r²SCAN gives Mg4ZnAl (space group I422) a ρ(300 K) of 8.2 μΩ·cm.

r²SCAN predicts that LuZrPSe (space group R3m) has a ρ(300 K) of 58.3 μΩ·cm.

r²SCAN predicts that Mo2P3 (space group P-6m2) has a ρ(300 K) of 24.8 μΩ·cm.

PBEsol gives VW (space group Cmmm) a ρ(300 K) of 7.3 μΩ·cm.

PBEsol predicts that TaTiMo2P4 (space group Amm2) has a ρ(300 K) of 29.3 μΩ·cm.

PBEsol predicts that LaRu2RhB2 (space group Cmmm) has a ρ(300 K) of 28.8 μΩ·cm.

PBEsol predicts that Y2RhCdAl4 (space group Amm2) has a ρ(300 K) of 39.1 μΩ·cm.

PBEsol predicts that RuIr3O8 (space group R-3) has a ρ(300 K) of 21.8 μΩ·cm.

r²SCAN predicts that TaNbMo2 (space group Pm) has a ρ(300 K) of 6.8 μΩ·cm.

r²SCAN gives NbTiN2 (space group Pmc21) (on the lattice of NbMoN2) a ρ(300 K) of 55.0 μΩ·cm.

r²SCAN gives MoAs (space group P-6m2) (uniaxial strain ∥ [0001]: -2%) a ρ(300 K) of 14.0 μΩ·cm.

r²SCAN predicts that LaPtZnAl2 (space group I4mm) has a ρ(300 K) of 22.2 μΩ·cm.